First-principles data

| formula | symmetry | method | remark | E_mix (ref. In₂GaAl₂N₅ and Sc₂GaAl₂N₅, both Imm2) [meV atom⁻¹] |
|---|---|---|---|---|
| ScInGaAl₂N₅ | Cm, no. 8 | r2SCAN | doubtful: it includes the strain energy of another functional's geometry | -4.322 |